DFT results

Sc4GeAs2Se in P2/m by r2SCAN meta-GGA => optical dielectric constant (real part, 633 nm) 8.1, dielectric loss factor ε″ at 633 nm wavelength 13
Cs3CePu2Se6 in C2/m by HSE06 hybrid DFT => calculated smallest direct band-gap energy Eg,dir 2.32 eV
La6CoRh2Pt in R3 by r2SCAN meta-GGA => calculated SOC-corrected band gap 0.00 eV
SrCaCuGa in Amm2 by r2SCAN meta-GGA => electronic density of states at the Fermi level N(EF) 0.70 per eV per atom